Computed values

crystal	symmetry	system	theory	calculated band gap [eV]	expt.
Sn2V2S7Se	#156	P = 1 GPa	HISS	0.0	-
SnAg3Pt4	#139	-1.2% equibiaxial strain in (110)	HSE06 hybrid DFT	0.0	-
Zn3Hg3SSe5	#156	-	HSE12s	0.6	-
GaAgKBO4	#82	-	r2SCAN meta-GGA	2.1	-
rocksaline WMgN2	-	-	HSE06 hybrid DFT	1.6	-
In2Ti3Ta3	#107	-	DFT (PBEsol)	0.0	-
rock-salt YN	Fm-3m	-1.6% biaxial strain in the (110) plane	revM06	2.6	unstrained YN (Fm-3m): band gap 1.5 eV
Ga3BN2P2	#6	-	HISS	0.0	-
CoNa2F2Cl2	#12	moments aligned in the same direction	r2SCAN meta-GGA	1.3	-
BiLaZn2O6	#148	applied [11-20]–[1-100] shear of +3.6%	HSE06 hybrid DFT	3.4	-
TiNa2FCl4	#123	-	DFT (PBEsol)	0.0	-
Zr2Cu4Te5S	#8	+1.5% equibiaxial strain in (001)	evGW@r2SCAN	0.8	-
BeMnTe2	I-42d	-	HLE17	2.2	-
La6SiC2I6	#12	-	HSE06+D3(BJ)	0.9	-
VNa2S2F	#12	P = 8 GPa	r2SCAN meta-GGA	0.0	-
Mg2SnS4	P-3m1	-	r2SCAN meta-GGA	2.2	Mg2SnS4 (orthorhombic, Pnma): band gap 2.05 eV (approximate)
Ba3ScCo2O9	P-3m1	-	BEEF-vdW	0.0	-
CdCu4Ti	#216	-	HSE06 hybrid DFT	0.0	-
Na3Mn2BiO6	C2/m	-	r2SCAN+rVV10	1.3	-
PdZrSi	#62	+3% equibiaxial strain in (001)	HSE06 hybrid DFT	0.0	-
Sn2Si4C3Ge3	Pmm2	+2% biaxial strain in the (010) plane	HSE06 hybrid DFT	0.5	-
VNb2TaN4	#25	-	PBE0	0.0	-
Hf2Ti2NbN5	R-3m	+2.4% biaxial strain in the (0001) plane	HISS	0.0	-
CO2	#205	P = 0.5 GPa	rev-vdW-DF2	6.7	-